At the r2SCAN+rVV10 level, hexagonal Mo3KS3 [#176] shows an atomic volume of 20.7 A^3/atom.

According to DFT (r2SCAN), orthorhombic Hf3La2O9 [#26] has an atomic volume of 14.3 A^3/atom.